| Compound | Space group | Functional | N(E) within ~0.2 eV of E$_F$ [states/eV per atom] |
|---|---|---|---|
| CaScPt$_2$Al | I-4m2 | r²SCAN-L | 0.551 |